* orthorhombic Sc4AsSe3 (Cmmm), ε_biax = +3% in the (001) plane, all other strains zero: DFT (r2SCAN) lowest optical phonon at the zone centre (negative if imaginary) 87.69 cm⁻¹
* orthorhombic PtNO2F6 (Cmmm), external pressure of 1 GPa: r²SCAN+D3(BJ) lowest optical phonon at the zone centre (negative if imaginary) -292.8 cm⁻¹
* hexagonal SnMgSe2 (P63mc), +1.6% [1-100] uniaxial strain: DFT-LDA (remark: doubtful: the differences between the cells may be largely numerical noise or rounding) lowest optical phonon at the zone centre (negative if imaginary) 15.17 cm⁻¹
* tetragonal Y2ScInN4 (P4/mmm), +1.5% (001) biaxial strain: DFT (PBEsol) lowest optical phonon at the zone centre (negative if imaginary) -211.0 cm⁻¹